Calculated properties

Task: estimate the DFT-r2SCAN result for CaB₄O₆F₂ [No. 2].
Answer: total (electronic + ionic) dielectric constant 5.1